Calculated properties

Task: estimate the r2SCAN meta-GGA result for CaAg₅Ga in I-4m2.
Answer: enthalpy of formation -0.16 eV per atom

Task: estimate the MACE-MPA-0 (machine-learned potential) result for SnGeO3 in R3m.
Answer: enthalpy of formation -1.40 eV per atom

Q: What does MS-B86bl give for PbB₂HfS₆ in R-3?
A: The enthalpy of formation is -0.65 eV per atom.

Task: estimate the r2SCAN meta-GGA result for Ti₂Sn in I4/mmm.
Answer: enthalpy of formation -0.35 eV per atom

Task: estimate the HSE06 hybrid DFT result for ZrWS₃Te in P3m1 (remark: doubtful: it includes the strain energy of another functional's geometry).
Answer: enthalpy of formation -0.79 eV per atom

Q: What does r2SCAN+D3(BJ) give for ordered In₁.₅Al₀.₅Te₃ in Cm?
A: The enthalpy of formation is -0.40 eV per atom.

Q: What does r2SCAN meta-GGA give for WMoCrC3 in P-6?
A: The enthalpy of formation is -0.08 eV per atom.

Q: What does r2SCAN+rVV10 give for ZrRuAuZn in Pmmm?
A: The enthalpy of formation is -0.40 eV per atom.

Q: What does SCAN give for La₃Zn₂Si in P4/mmm (remark: doubtful: it includes the strain energy of another functional's geometry)?
A: The enthalpy of formation is -0.41 eV per atom.

Q: What does r2SCAN meta-GGA give for CaZn3O4 in R3m?
A: The enthalpy of formation is -1.90 eV per atom.

Task: estimate the HSE06 hybrid DFT result for Ba₂PdLi in R3m.
Answer: enthalpy of formation -0.37 eV per atom

Task: estimate the DFT (PBEsol) result for Rb₂CdThSe₄ in P2/m.
Answer: enthalpy of formation -1.26 eV per atom

Q: What does DFT-LDA give for AgZrZn2 in Amm2?
A: The enthalpy of formation is -0.16 eV per atom.

Q: What does LAK give for MgAuIn in F-43m?
A: The enthalpy of formation is -0.40 eV per atom.

Q: What does HSE06 hybrid DFT give for MgTi₂C in P6₃/mmc (remark: doubtful: it includes the strain energy of another functional's geometry)?
A: The enthalpy of formation is -0.57 eV per atom.

Task: estimate the r2SCAN+D3(BJ) result for Ta₂NbAsN₂ in Amm2.
Answer: enthalpy of formation -0.94 eV per atom

Task: estimate the DFT (PBEsol) result for SiGe₂ in Imm2.
Answer: enthalpy of formation 0.01 eV per atom

Task: estimate the HSE06 hybrid DFT result for CsAuCdTe₂ in Cmme.
Answer: enthalpy of formation -0.72 eV per atom

Task: estimate the r2SCAN+rVV10 result for Ga2IClBr4 in P1 (remark: doubtful: it includes the strain energy of another functional's geometry).
Answer: enthalpy of formation -1.06 eV per atom

Q: What does r2SCAN meta-GGA give for RuIn₃ in P4₂/mnm?
A: The enthalpy of formation is -0.24 eV per atom.

Task: estimate the TM result for Zr3Sb in Pmmn (remark: doubtful: it includes the strain energy of another functional's geometry).
Answer: enthalpy of formation -0.47 eV per atom

Q: What does DFT (PBEsol) give for BaGa₃Al in I4mm?
A: The enthalpy of formation is -0.43 eV per atom.

Task: estimate the AM05 result for Ti₂RuMoC₄ in P2/m (remark: doubtful: it includes the strain energy of another functional's geometry).
Answer: enthalpy of formation -0.26 eV per atom

Task: estimate the PET-MAD-S 1.6 (machine-learned potential) result for Au2CuPd2Sn in R3m.
Answer: enthalpy of formation -0.08 eV per atom

Task: estimate the rVV10 result for Y₂ScInN₄ in Cmmm.
Answer: enthalpy of formation -1.33 eV per atom

Q: What does r2SCAN+SOC give for AgRu7 in P4/mmm?
A: The enthalpy of formation is 0.23 eV per atom.

Q: What does optB88-vdW give for Y₂CoPdC in P4/mmm?
A: The enthalpy of formation is -0.67 eV per atom.

Task: estimate the vdW-DF3-opt2 result for PbHgBr₂I₂ in C2/m.
Answer: enthalpy of formation -0.82 eV per atom

Task: estimate the r2SCAN+D3(BJ) result for Ca₂Cu₂SbAs in P-6m2.
Answer: enthalpy of formation -0.85 eV per atom

Q: What does DFT (PBEsol) give for Fr₄AgBr₃ in Cmmm?
A: The enthalpy of formation is -1.27 eV per atom.

Task: estimate the DFT (PBEsol) result for HfIr₂ in Cmmm.
Answer: enthalpy of formation -0.84 eV per atom

Q: What does r2SCAN+rVV10 give for Pb₂Sn₂Se₃Te in Cm?
A: The enthalpy of formation is -0.50 eV per atom.